Simulation summary

Compound, Symmetry, Theory, Remark, Result
CaPtIn5, P4/mmm, r²SCAN, -, "absorption cross section per particle volume (C_abs/V) for a small sphere immersed in water, 400 to 700 nm 15 μm²/μm³; absorption cross section per particle volume (C_abs/V) for a small sphere immersed in water, 700 to 1350 nm 3.6 μm²/μm³"
Na2SrP4O12, P4/nbm, r²SCAN, -, effective mass of electrons 0.51 mₑ
Y3Os4Si12, Cmce, r²SCAN, "metallic, and in good metals electrons carry most of the heat", ratio of bulk to shear moduli (K/G) 1.57; longitudinal sound velocity 6.50 km s⁻¹; v_t 3.82 km s⁻¹; mean sound velocity v_m 4.23 km s⁻¹; Debye temperature θ_D 499 K; minimum lattice contribution to the thermal conductivity 1.2 W m-1 K-1
RbSr2AtO6, R-3, r2SCAN shifted to the HSE06 gap, -, ordinary index n_o at 589 nm (E ⊥ c) 1.85; c-axis refractive index at 589 nm 1.88